First-principles data

BeGeN2 in Pna21 / HSE06 with spin-orbit coupling where it matters, at 300 K / electron density-of-states effective mass (HSE06) 0.37 m_e
(112)-oriented NiReVTi3O surface in I41md / r2SCAN / γ_surf 2.7 J m-2
Pb2Hf4C3 in P-6m2, no spin / r2SCAN / theoretical E_gap 0.0 eV
CuMg2Sr2As3 in P63/mmc / r2SCAN+rVV10 / theoretical min. direct gap 1.09 eV
Au2Hf in I4/mmm, no spin / r2SCAN / V/N 18 Å^3/atom
Sn4TiO10 in P-1 / r2SCANh / V/N 12 Å^3/atom
ScZnTlSe3 in R3m / r2SCAN / mass per unit volume 6.06 g/cc / ΔE vs. competing phases 23 meV atom⁻¹ / cohesive energy (E_coh) 3.76 eV per atom
Sn3SrSb4 in Pnma / r2SCAN+rVV10 / ΔE_f -0.3 eV per atom